Calculated properties

r²SCAN gives triclinic As4MnOs2O14 in P-1, triclinic a largest local spin magnetic moment μ_spin of 4.580 Bohr magnetons.